Calculations on Nb$_4$NiPdS$_8$ (P$\bar{1}$, #2) with optPBE-vdW (remark: doubtful: it includes the strain energy of another functional's geometry) yield a mixing enthalpy with respect to C2/m Nb$_2$PdS$_4$ and C2/m Nb$_2$NiS$_4$ of 7.944 meV per atom.